Simulation summary

Task: estimate the ωB97X-D3(BJ) result for an intermediate of the gas-phase reaction Hf(N(CH3)2)3Cp + cyclo[NHSiH2NHSiH2] → Hf(NHSiH2NHSiH2N(CH3)2)(N(CH3)2)2Cp (singlet, with both the old and the new bonds, off the path; second reactant: a molecular model of a silazane ring of two Si; surface modeled: silicon nitride).
Answer: Hirshfeld charge of the first reactant fragment 0.18 e